Simulation summary

[Ru(NH3)2(H2O)4]³⁺(aq) + NH3(aq) ⇌ [Ru(NH3)3(H2O)3]³⁺(aq) + H2O / ωB97M-V/SMD//B3LYP-D4 with no outer waters (remark: this method missed its lab check; the method's mean absolute error on like measurements is 8.1 log units) / log K for binding at 25 °C 9.8 / standard reaction Gibbs energy at 25 °C -55.9 kJ mol⁻¹
aqueous-phase complexation of [IrCl4(H2O)2]⁻ with Cl⁻ yielding [IrCl5(H2O)]²⁻ and H2O / LC-ωPBE-D3(BJ)/SMD//B3LYP-D4 with no outer waters (remark: the same calculation in ωB97M-V/SMD missed its lab check; the method's mean absolute error on like measurements is 8.8 log units) / log K for binding at 25 °C 3.7
aqueous-phase ligand substitution step [Co(H2O)6]²⁺ + CH5N ⇄ [Co(CH5N)(H2O)5]²⁺ + H2O, ligand, in any protonation state: methylamine / r2SCAN-D4/SMD//B3LYP-D4 with no outer waters (remark: the same calculation in ωB97M-V/SMD missed its lab check; the method's mean absolute error on like measurements is 8.8 log units) / log K for binding at 25 °C 3.7
the aqueous equilibrium [Al(H2O)6]³⁺ + C2H4NO2⁻ ⇌ [Al(C2H5NO2)(OH)(H2O)4]²⁺ + H2O, ligand, in any protonation state: glycinate / ωB97M-V/SMD//B3LYP-D4 with 12 explicit outer waters (remark: this method missed its lab check; the method's mean absolute error on like measurements is 1.8 log units) / log K for binding at 25 °C 6.1 / standard reaction Gibbs energy at 25 °C -34.8 kJ mol⁻¹
formation of [Ga(C2H3N3)(OH)(H2O)4]²⁺ from [Ga(H2O)6]³⁺ and C2H2N3⁻ in aqueous solution with release of H2O, ligand, in any protonation state: 1,2,4-triazole / r2SCAN-D4/SMD//B3LYP-D4 with 12 explicit outer waters (remark: the same calculation in ωB97M-V/SMD missed its lab check; the method's mean absolute error on like measurements is 1.9 log units) / log K for binding at 25 °C 8.2
reaction [Ni(H2O)6]²⁺ + C5H7O2⁻ ⇌ [Ni(C5H7O2)(H2O)4]⁺ + 2 H2O in aqueous solution, ligand, in any protonation state: acetylacetonate / PBE0-D3(BJ)/SMD//B3LYP-D4 with no outer waters (remark: the same calculation in ωB97M-V/SMD missed its lab check; the method's mean absolute error on like measurements is 8.8 log units) / log K for binding at 25 °C 16.4
aqueous complexation reaction [Ru(H2O)6]³⁺ + Br⁻ = [RuBr(H2O)5]²⁺ + H2O / PBE0-D3(BJ)/SMD//B3LYP-D4 with no outer waters (remark: the same calculation in ωB97M-V/SMD missed its lab check; the method's mean absolute error on like measurements is 8.8 log units) / log K for binding at 25 °C 13.6
[Co(H2O)6]³⁺(aq) + C3H4N2(aq) ⇌ [Co(C3H4N2)(H2O)5]³⁺(aq) + H2O, ligand, in any protonation state: pyrazole / ωB97M-V/SMD//B3LYP-D4 with 12 explicit outer waters plus a DLPNO-CCSD(T) correction found without them (remark: the same calculation in ωB97M-V/SMD missed its lab check; the method's mean absolute error on like measurements is 2.3 log units) / log K for binding at 25 °C 7.8
the aqueous equilibrium [Zn(H2O)6]²⁺ + C5H5N ⇌ [Zn(C5H5N)(H2O)5]²⁺ + H2O, ligand, in any protonation state: pyridine / DLPNO-CCSD(T)/CBS//B3LYP-D4 plus ωB97M-V/SMD solvation with no outer waters (remark: the same calculation in ωB97M-V/SMD missed its lab check; the method's mean absolute error on like measurements is 9.5 log units) / log K for binding at 25 °C 2.0
the aqueous equilibrium [Au(NH3)(H2O)]⁺ + NH3 ⇌ [Au(NH3)2]⁺ + H2O / ωB97M-V/C-PCM//B3LYP-D4 with no outer waters (remark: the same calculation in ωB97M-V/SMD missed its lab check) / log K for binding at 25 °C 12.9
the aqueous equilibrium [In(H2O)6]³⁺ + CHN4⁻ ⇌ [In(CHN4)(H2O)5]²⁺ + H2O, ligand, in any protonation state: tetrazolate / r2SCAN-D4/SMD//B3LYP-D4 with no outer waters (remark: the same calculation in ωB97M-V/SMD missed its lab check; the method's mean absolute error on like measurements is 8.8 log units) / log K for binding at 25 °C 9.0
aqueous complex formation ([Ni(H2O)6]^2+ + C4H2O4^2- = [Ni(C4H2O4)(H2O)5] + H2O), ligand, in any protonation state: maleate / r2SCAN-D4/SMD//B3LYP-D4 with no outer waters (remark: the same calculation in ωB97M-V/SMD missed its lab check; the method's mean absolute error on like measurements is 8.8 log units) / log K for binding at 25 °C 14.0